When C₇H₃F₂N (space group P2₁/m, #11) (at 2 GPa) is calculated with HSE06+D3(BJ), the mean electron effective mass is 1.97 electron masses. We ran DFT-HSE06 on Ba₂PdSe (space group R-3m, #166) and found that its volume is 36 Å³ per atom. When Fe₆GaSn (space group P-6m2, #187) is calculated with SevenNet-l3i5 (machine-learned potential), the bulk modulus is 130 GPa. When Ca₃CoO (space group Pm-3m, #221) (spins parallel) is calculated with DFT-PBEsol, the largest spin moment on one atom is 1.334 μB, the density of states within about 0.4 eV of the Fermi level is 0.938 states/eV per atom and the spin polarisation near the Fermi level is -49.15 %.